First-principles data

Be4Se3S5 (#1) | GGA-PBE | mean electron mass: 0.38 m_e
Cs2CdZnO3 (#7), +2% biaxial strain in the (100) plane | GGA-PBEsol | mean electron mass: 0.18 m_e
MnSiO4 (#65) | mBJ (remark: not the ground state) | mean electron mass: 0.91 m_e
Ba2ZrTiO6 (#123), +1% uniaxial strain along [001] | GLLB-SC | mean electron mass: 0.85 m_e